[the Bethe-Salpeter equation for an X-ray absorption spectrum (on r2SCAN's bands)] trifluorosulfonium tetrafluoroborate ((SF3)(BF4)) in P3m1: cross-section at the first peak of the S K edge by the Bethe-Salpeter equation = 1.51 Mb
[the Bethe-Salpeter equation for an X-ray absorption spectrum (on r2SCAN's bands)] Cu2HgGeTeS3 in Cm (remark: at one of S's 2 sites): cross-section at the first peak of the S K edge by the Bethe-Salpeter equation = 0.27 Mb
[the Bethe-Salpeter equation for an X-ray absorption spectrum (on r2SCAN's bands)] (SOF3)(BF4) in R3: cross-section at the first peak of the S K edge by the Bethe-Salpeter equation = 1.31 Mb
[the Bethe-Salpeter equation for an X-ray absorption spectrum (on r2SCAN's bands)] ordered Bi2Se2.5S0.5 in C2/m: cross-section at the first peak of the S K edge by the Bethe-Salpeter equation = 0.29 Mb